Simulation summary

We ran PW91 on AlCu [R-3m] and found that its lowest q = 0 optical phonon frequency ν_opt (minus sign if imaginary) is 174.7 1/cm. When C15 CaPd2 [Fd-3m] (at 12 GPa) is calculated with DFT (PBE), the lowest q = 0 optical phonon frequency ν_opt (minus sign if imaginary) is 64.19 1/cm.